DFT results

## Y6AuAg5 intermetallic (space group #10), (001) surface plane, t_film = 22.8 Å
BEEF-vdW results
calculated band-gap energy: 0.0 eV

## strontium gallium aluminum selenide (SrGaAlSe4) (space group #125), (101) surface plane, t_film = 7.2 Å
HSE12 results
calculated band-gap energy: 3.2 eV

## HfS2Cl2 (space group #12)
vdW-DF3-opt2 results
calculated band-gap energy: 1.6 eV

## TaWReS6 (space group Cm), sheet, 3 layers
HSE12s+SOC results
calculated band-gap energy: 1.1 eV

## calcium yttrium gold germanide (CaYAuGe) (space group #216)
r2SCAN results
calculated band-gap energy: 0.0 eV

## TiTaSn intermetallic (space group #139), (001) surface plane, t_film = 7.3 Å
TASK results
calculated band-gap energy: 0.0 eV

## gallium aluminum germanide (GaAlGe), slab model of the (110) surface, ~11 Å thick, indexed on the ordered crystal's axes, outermost Al replaced by Cd
PBEsol results
calculated band-gap energy: 0.0 eV

## AuAl8 (space group I4/mmm), (001) surface, 8.0 Å film
MGGAC results
calculated band-gap energy: 0.0 eV